Calculated properties

According to PET-OMat-S (machine-learned potential), V2Au (I4/mmm) has a volume of 15 Å³ per atom. At the MACE-MPA-0 (machine-learned potential) level, Ru6CoIr (Pm-3, cubic) shows a volume of 14 Å³ per atom. According to evGW0@r²SCAN, MnGe2O5 (P-1, triclinic) (on the lattice of HgGe2O5) has a theoretical band gap of 3.6 eV. According to DFT-r2SCAN, Pb4SeSTe2 (I-4, tetragonal) has an energy of formation of -0.3 eV per atom. According to HSE06+D3, Cl3F (Cmc21, orthorhombic) has a volume of 29 Å³ per atom. At the DFT-r2SCAN level, Ni2Au4Cu3Sn3 (P3m1, trigonal) shows a volume of 17 Å³ per atom. According to DFT (LDA), Rb3CrH6 (Fm-3m, cubic) has a shear modulus (Hill average) of 17.57 GPa, a Young's modulus (Hill average) of 43.85 GPa, an elastic constant C11 of 62.20 GPa, an elastic constant C12 of 12.39 GPa, an elastic constant C44 of 13.86 GPa and a largest spin moment on one atom of 2.587 μB. At the rev-vdW-DF2 level, Ag2MoBr6 (R-3, rhombohedral) shows a volume of 27 Å³ per atom.